{"formula": "TlLaSe2(0001) surface", "sg": "#166", "xc": "r2SCAN+rVV10", "E_vac − E_VBM [eV]": 4.62}